Simulation summary

Sr2AgAs [R-3m] | rMS-RPBEl | mean atomic volume 36 Å^3/atom
LuY2Cu [P4/mmm] | vdW-DF2 | mean atomic volume 27 Å^3/atom
InGa4P3Sb2 [R3m], -1.5% biaxial strain in the (0001) plane | HSE06 | mean atomic volume 24 Å^3/atom
LiCoNiGe [F-43m] | OFR2 | mean atomic volume 11 Å^3/atom
Li2CaZnSb2 [P-4m2] | PBEsol | mean atomic volume 25 Å^3/atom
CoPt2Al4 [R-3m], +1.2% biaxial strain in the (0001) plane | MACE-MPA-0 (machine-learned potential) | mean atomic volume 15 Å^3/atom
Pd3CuZn2 [P4/mmm] | LDA | mean atomic volume 13 Å^3/atom
Ta3Nb4 [I4/mmm], +1.5% biaxial strain in the (110) plane | HSEsol | mean atomic volume 18 Å^3/atom
TaPd6Al [P4/mmm] | r²SCAN+D3(BJ) | mean atomic volume 15 Å^3/atom
ordered Rb0.5K0.5O3 [C2/m] | PBEsol | mean atomic volume 17 Å^3/atom
SnSiO4 [I-4], +4.5% biaxial strain in the (001) plane | HSE06 | mean atomic volume 19 Å^3/atom
GeO [Imm2] | LDA | mean atomic volume 19 Å^3/atom
CuZnAl4 [I4_1/amd] | LDA | mean atomic volume 16 Å^3/atom
LiIn5 [P4/mmm] | r2SCAN | mean atomic volume 24 Å^3/atom
ScTiCo4Al2 [P4/mmm] | PBEsol | mean atomic volume 12 Å^3/atom
NaAuPbTe2 [P2/c] | PBEsol | mean atomic volume 31 Å^3/atom